{"compound": "V", "space_group": "Im-3m", "system": "Pd at a substitutional site, 1 out of 32", "method": "r²SCAN+D3(BJ)-ATM", "substitution energy [eV]": -0.9}
{"compound": "Zn6Se5Te", "space_group": "Cm", "system": "neutral Se vacancy (site 1 of 5), 36-atom cell", "method": "r2SCAN", "avg. 1NN radial relaxation around the defect (+ outward, − inward) [angstrom]": -0.096, "maximum host-atom displacement [angstrom]": 0.746}